## tetragonal CsHI₂ in I4/mcm
sX-LDA results
softest optical mode frequency at q = 0 (negative if unstable): 18.25 cm^-1

## RbK2TlBr4 in P2/m, +1.2% biaxial strain in the (001) plane
DFT (PBEsol) results
atomic volume: 37 Å³/atom

## V₂CGe MAX phase
r2SCAN meta-GGA results
density of electronic states g(E) within roughly 0.2 eV on either side of the Fermi level: 0.610 states/eV per atom

## tetragonal PdAg₃Zn₄ in P4/mmm
HSE06 hybrid DFT results
formation energy per atom: -0.2 eV atom⁻¹

## orthorhombic Nb₂ZrC₃ in Immm
SOGGA results
density of electronic states g(E) within roughly 0.2 eV on either side of the Fermi level: 0.316 states/eV per atom

## tetragonal Rh₂Au₃ in I4/mmm
PET-OMat-S (machine-learned potential) results
softest optical mode frequency at q = 0 (negative if unstable): 58.58 cm^-1

## tetragonal LaAu₂Cd₂ in I4/mmm
WC results
formation energy per atom: -0.5 eV atom⁻¹

## 10H-silicon carbide in P3m1, at 12 GPa
r2SCAN meta-GGA results
calculated Eg^dir: 3.551 eV
observed: SiC (cubic, F-43m) at ambient pressure: smallest direct gap = 6.0 eV (300 K)

## tetragonal HfAu₄ in I4/m, +1% uniaxial strain along [001]
PET-OMat-S (machine-learned potential) results
softest optical mode frequency at q = 0 (negative if unstable): 68.60 cm^-1

## rhombohedral LaCo₂Si in R3̄m
HSE06 hybrid DFT results
bulk modulus K: 111 GPa

## trigonal Ba₂CaSe₃ in P3̄m1
WC results
calculated Eg^dir: 2.326 eV

## tetragonal ordered Ta₀.₅Nb₀.₅Co₂Al₃ in I4/mmm, on the lattice of TaNbRh4Al6
PBEsol+SOC results
density of electronic states g(E) within roughly 0.4 eV on either side of the Fermi level: 0.574 states/eV per atom
maximum local spin moment: 0.244 μ_B
maximum absolute local orbital moment: 0.010 μ_B

## rhombohedral AuPbAs in R3m
r2SCAN meta-GGA results
atomic volume: 32 Å³/atom

## monoclinic BaAuAgSnGe in C2
r2SCAN meta-GGA results
density of electronic states g(E) within roughly 0.4 eV on either side of the Fermi level: 0.377 states/eV per atom
highest phonon frequency at q = 0 for the cell used in the calculation: 167.6 cm^-1

## orthorhombic Al₆As₅Sb in C222
GFN1-xTB (tight binding) results
atomic volume: 22 Å³/atom

## orthorhombic H₂HgNCl in Pmma, +1% uniaxial strain along [010], other dimensions held
HSE06+D3 results
average nearest-neighbor distance ⟨dNN⟩: 1.492 Å
minimum first-shell distance around Hg: 2.086 Å
maximum distance from Hg to its first-shell neighbors: 2.086 Å